DFT results

Si₃N₄ (amorphous, surface F: 4.3 nm⁻², surface NH: 4.3 nm⁻²), etch step (*N)3SiF + H2O(g) → (*N)2SiF(OH) + *NH (H2O breaking the Si-N back bond), at the Si that starts bonded to F at 1.58, N at 1.73, N at 1.77 and N at 1.80 Å, whose 1.80 Å bond breaks, 1.16 nm² cell; HSE06-D3(BJ)//r2SCAN+rVV10 (remark: not checked against measurements; its edge-sharing tetrahedra may be unusually reactive; one patch of a glass that a learned potential made; one site of one small amorphous model; the surface is metastable, as it has a lower form); product energy relative to the separated reactants -1.58 eV
TiSi₂ (No. 70), C54 structure, axes b < a < c, in tension along [011], other stresses relaxed; r2SCAN (remark: this method missed its lab check; in r2SCAN an instability sets in before the peak); ideal tensile strength (first maximum of the true stress) 28.4 GPa; ratio of theoretical strength to Young's modulus (σ_th/E) 0.081